Simulation summary

Task: estimate the HISS result for a Ge dangling bond (backed by two Si and one Ge) with added OH near the interface of SiO2 on relaxed Si0.5Ge0.5(001) (0.9 Å into the Si0.5Ge0.5 from interface 1) (remark: one site in one model; the site was built around H, so may be tight; a lower structure may be missing; the passivant also bonds to other atoms; its rebonding leaves an atom further out short of a bond; not checked against measurements).
Answer: binding energy with respect to a gas-phase OH radical, positive when bound, with charge q = +1 before and after 3.88 eV

Task: estimate the DFT-r2SCAN result for a Si dangling bond (backed by two Si and one O) with added OH near the interface of HfO2/SiO2 on Si(001) (0.5 Å into the silicon from its lower (001) interface with SiO2 (interface 4)) (remark: one site in one model; the site was built around H, so may be tight; a lower structure may be missing; not checked against measurements).
Answer: binding energy with respect to a gas-phase OH radical, positive when bound, with charge q = 0 before and after 5.26 eV, binding energy (bound if positive) w.r.t. the free OH radical, p-type limit with EF at the VBM of Si 5.26 eV, energy released on binding a free OH radical, Fermi level at the middle of the Si band gap 5.26 eV and E_bind (gas-phase OH radical reference, >0 = bound), EF = E_CBM of Si 5.26 eV